Computed values

[GAM] In2ScLu [P4/mmm]: volume per atom = 24.7 Å³/atom
[GFN1-xTB (tight binding)] ordered InP0.2As0.8 [I-4m2], biaxial ε∥ = +1.2%, (001) plane: lowest optical phonon frequency at Γ (imaginary shown as negative) = 15.14 cm^-1
[DFT (PBEsol)] RuPdSi [F-43m]: volume per atom = 14.6 Å³/atom
[DFT (LDA)] ordered In0.25Ga0.5Al0.25Sb0.5As0.5 [Cm]: calculated lowest direct band-gap energy E_dir = 0.182 eV